First-principles data

formula & case & method & remark & result \\
\hline
amorphous InGaZnO₄ quenched at 3 K/ps & Zn atom (bonded to 4 O; 3.74 Å from the defect) at an O vacancy holding two H (charge +2; as one H on metal and a hydroxyl; the missing O was bonded to 3 In and 1 Zn; nearest metals In at 2.1 Å, In at 2.1 Å, In at 2.6 Å, Zn at 2.7 Å and Ga at 3.2 Å) & LAK on r²SCAN geometries & such values missed their lab check; a learned potential made the glass & quadrupole coupling C_Q of ⁶⁷Zn -25.8 MHz \\
amorphous oxide with a metal composition of In:Ga:Zn = 1:1:2 & Zn atom (bonded to 4 O; 3.18 Å from the defect) at interstitial H (charge +1; as a hydroxyl; nearest metals Zn at 2.6 Å, In at 2.6 Å, In at 2.8 Å, Zn at 2.8 Å and Ga at 3.0 Å) & HSE06 on r²SCAN geometries & such values missed their lab check; a learned potential made the glass & quadrupole coupling C_Q of ⁶⁷Zn 27.5 MHz \\
amorphous In-Zn-O with In:Zn = 1:3 & Zn atom (bonded to 4 O; 3.80 Å from the defect) at interstitial H (charge +1; as a hydroxyl; nearest metals Zn at 2.1 Å, Zn at 2.4 Å, In at 2.6 Å, In at 2.7 Å and Zn at 2.7 Å) & HSE06 on r²SCAN geometries & such values missed their lab check; a learned potential made the glass; includes a lasting rearrangement of the glass; the sign means little, as η is near 1 & quadrupole coupling C_Q of ⁶⁷Zn -17.5 MHz \\
amorphous oxide with a metal composition of In:Ga:Zn = 1:3:6 & Zn atom (with a share of the trapped electrons; neighbours O at 1.94, 2.02 and 2.49 Å; nearest metal Zn at 2.49 Å; 4.71 Å from the defect) at an O vacancy holding one H (charge -1; as H on metal; the missing O was bonded to 1 In and 2 Zn; nearest metals Zn at 1.8 Å, In at 2.1 Å, Zn at 2.8 Å, Zn at 2.8 Å and Zn at 3.0 Å) & r2SCAN & such values missed their lab check; a learned potential made the glass; it may ionize in a larger cell; metals trap two of the electrons, and in HSE06 such forms are almost never as stable as charge +1 & quadrupole coupling C_Q of ⁶⁷Zn 34.7 MHz; field-gradient asymmetry η 0.47 \\
amorphous In-Ga-Zn oxide (In:Ga:Zn = 2:1:1) & Zn atom (bonded to 4 O at 1.94 to 2.07 Å), defect-free, quenched sample 4 & r²SCAN with semicore states & such values missed their lab check; a learned potential made the glass & quadrupole coupling C_Q of ⁶⁷Zn -20.7 MHz \\
amorphous In-Ga-Zn oxide (In:Ga:Zn = 1:2:1) & Zn atom (bonded to 4 O at 1.85 to 2.05 Å), defect-free, quenched sample 4 & r²SCAN with semicore states & such values missed their lab check; a learned potential made the glass; the sign means little, as η is near 1 & quadrupole coupling C_Q of ⁶⁷Zn 23.1 MHz \\
amorphous oxide with a metal composition of In:Ga:Zn = 3:1:2 & Zn atom (bonded to 4 O at 1.93 to 2.00 Å), pristine structure from quench run 5 & LAK on r²SCAN geometries & such values missed their lab check; a learned potential made the glass & quadrupole coupling C_Q of ⁶⁷Zn 16.1 MHz \\
amorphous In-Ga-Zn oxide (In:Ga:Zn = 1:3:2) & Zn atom (bonded to 3 O; to 4 O without the defect; 2.70 Å from the defect) at an O vacancy (charge +2; the missing O was bonded to 2 Ga and 1 Zn; nearest metals Ga at 2.3 Å, Zn at 2.7 Å, Ga at 3.2 Å, Ga at 3.4 Å and Zn at 3.5 Å) & r2SCAN & such values missed their lab check; a learned potential made the glass & quadrupole coupling C_Q of ⁶⁷Zn 52.5 MHz; field-gradient asymmetry η 0.14 \\
amorphous oxide with a metal composition of In:Ga:Zn = 1:1:4 & Zn atom (bonded to 4 O; 2.63 Å from the defect) at interstitial H (charge -1; as a hydroxyl; nearest metals Zn at 2.5 Å, Zn at 2.5 Å, Zn at 2.5 Å, Zn at 2.6 Å and Zn at 3.1 Å) & r2SCAN & such values missed their lab check; a learned potential made the glass; metals trap two of the electrons, and in HSE06 such forms are almost never as stable as charge +1; the sign means little, as η is near 1 & quadrupole coupling C_Q of ⁶⁷Zn 20.3 MHz; field-gradient asymmetry η 0.94 \\
amorphous In-Zn-O with In:Zn = 1:2 & Zn atom (with a share of the trapped electrons; neighbours O at 1.86, 1.87 and 1.95 Å; nearest metal Zn at 3.09 Å; 2.55 Å from the defect) at an O vacancy (charge 0; the missing O was bonded to 1 In and 3 Zn; nearest metals In at 1.3 Å, Zn at 1.7 Å, Zn at 2.4 Å, Zn at 2.6 Å and Zn at 3.5 Å) & LAK on r²SCAN geometries & such values missed their lab check; a learned potential made the glass & quadrupole coupling C_Q of ⁶⁷Zn 55.8 MHz; field-gradient asymmetry η 0.25 \\
amorphous In-Ga-Zn oxide (In:Ga:Zn = 5:1:6) & Zn atom (bonded to 4 O at 1.94 to 1.99 Å), defect-free, quenched sample 2 & r²SCAN with semicore states & such values missed their lab check; a learned potential made the glass & quadrupole coupling C_Q of ⁶⁷Zn 17.9 MHz \\